When NaSb (F-43m) is calculated with AM05 (remark: doubtful: it includes the strain energy of another functional's geometry), the formation energy per atom is 0.70 eV atom⁻¹. In experiments on NaSb (P21/c), the formation enthalpy is -66.2 kJ/mol.
We ran PET-OMat-S (machine-learned potential) on ZrCu (Pm-3m) and found that its mean atomic volume is 17.4 Å3/atom.